Calculated properties

cubic LuNi$_{2}$In (Fm$\bar{3}$m, No. 225) was studied in DFT (PBEsol), where its PBEsol orientation-averaged coefficient of linear thermal expansion α at room temperature in the full quasiharmonic approximation equals 15.5 ×10⁻⁶ K⁻¹ and its fraction of the positive thermal expansion canceled by negative-Grüneisen modes at room temperature (PBEsol) equals 0.0 %. Within r²SCAN+rVV10, cubic LiYNiSn (F$\bar{4}$3m, No. 216) is found to have an atomic volume of 17 Å³/atom. monoclinic TlSbS$_{2}$ (C2/c, No. 15) was studied in DFT (r2SCAN), where its electron effective mass m* equals 0.57 m_0. Within DFT (r2SCAN), cubic Zr$_{2}$TcIr (Fm$\bar{3}$m, No. 225) is found to have a calculated electronic band gap of 0.0 eV.